orthorhombic NiSi (Pnma, no. 62), germanium substituting for silicon (GeSi); DFT-PBEsol (remark: not checked against measurements); relative formation energy of Ge (most stable site = 0) under extreme Ni-rich conditions, at which a native defect forms at no energy cost 0.00 eV; relative formation energy of Ge (most stable site = 0) under extreme Si-rich conditions, at which a native defect forms at no energy cost 0.00 eV; relative formation energy of Ge (most stable site = 0) at chemical potentials midway between the two limits 0.00 eV
orthorhombic PtSi (Pnma, no. 62), germanium substituting for silicon (GeSi); DFT-PBEsol (remark: not checked against measurements; the crystal distorts easily, so it may depend on the cell); relative formation energy of Ge (most stable site = 0) under extreme Pt-rich conditions, at which a native defect forms at no energy cost 0.00 eV; relative formation energy of Ge (most stable site = 0) under extreme Si-rich conditions, at which a native defect forms at no energy cost 0.00 eV; relative formation energy of Ge (most stable site = 0) at chemical potentials midway between the two limits 0.00 eV
cubic RuAl (Pm3̄m, no. 221), germanium substituting for ruthenium (GeRu); DFT-r2SCAN (remark: not checked against measurements); relative formation energy of Ge (most stable site = 0) under extreme Ru-rich conditions, at which a native defect forms at no energy cost 2.24 eV; relative formation energy of Ge (most stable site = 0) under extreme Al-rich conditions, at which a native defect forms at no energy cost 0.34 eV; relative formation energy of Ge (most stable site = 0) at chemical potentials midway between the two limits 1.29 eV
tetragonal WSi₂ (I4/mmm, no. 139), germanium substituting for silicon (GeSi); RPBE (remark: not checked against measurements); relative formation energy of Ge (most stable site = 0) under extreme W-rich conditions, at which a native defect forms at no energy cost 0.00 eV; relative formation energy of Ge (most stable site = 0) under extreme Si-rich conditions, at which a native defect forms at no energy cost 0.00 eV; relative formation energy of Ge (most stable site = 0) at chemical potentials midway between the two limits 0.00 eV